| Formula | Symmetry | Case | Method | Remark | Result |
|---|---|---|---|---|---|
| orthorhombic magnesium silicon nitride | - | (100) surface | r2SCAN+rVV10 | - | VBM depth below vacuum (semi-local functional) 5.72 eV; χ (semilocal DFT) 0.97 eV |
| Li$_{2}$CuVS$_{4}$ | I$\bar{4}$2m | (101) surface | r²SCAN | may be polar | γ$_{surf}$ 0.33 J/m^2 |
| CaCu$_{2}$ZrO$_{4}$ | Pbcm | - | r²SCAN | - | magnetic moment 0.00 Bohr magnetons per atom |
| Ru$_{15}$Os$_{16}$IrSi$_{32}$ | Im$\bar{3}$m | - | r²SCAN | - | magnetic moment 0.00 Bohr magnetons per atom |
| AlZr$_{3}$Si$_{2}$Se$_{3}$ | P2$_{1}$/m | - | r²SCAN | - | mass per unit volume 5.77 g/cm^3; formation energy with respect to competing phases 37 meV per atom; cohesive energy E$_{c}$ 5.31 eV atom⁻¹; density of states at the Fermi energy 0.20 per eV per atom |
| In$_{2}$GeS$_{4}$ | Imma | - | r2SCAN+rVV10 | - | mass per unit volume 4.45 g/cm^3; formation energy with respect to competing phases 86 meV per atom; cohesive energy E$_{c}$ 3.65 eV atom⁻¹; density of states at the Fermi energy 0.02 per eV per atom |
| SrCu$_{2}$O$_{4}$ | I4$_{1}$/a | - | HSE | - | calculated direct band gap 2.31 eV; bandgap calculated with spin–orbit coupling (SOC) 2.31 eV |
| NdCo₄B₄ | No. 86 | - | r²SCAN | - | formation energy per atom -0.39 eV atom⁻¹ |
| BeAl$_{2}$SiO$_{6}$ | Pna2$_{1}$ | interstitial H atom | r²SCAN | - | binding energy of a single interstitial H atom -3.82 eV; V(host + one H atom) − V(host) 2.9 Å^3; ΔM$_{tot}$ of the cell on adding one H atom 1 Bohr magnetons |
| BiGa(BO$_{3}$)$_{2}$ | R$\bar{3}$ | (10$\bar{1}$4) surface | r²SCAN | - | ionization potential (IP) 6.78 eV |
| MnAs$_{2}$O$_{6}$ | P$\bar{3}$1m | - | r²SCAN | - | calculated band-gap energy 2.02 eV |
| Sr$_{3}$CaZrO$_{6}$ | R$\bar{3}$c | (11$\bar{2}$0) surface | r²SCAN | - | ionization potential (IP) 4.02 eV |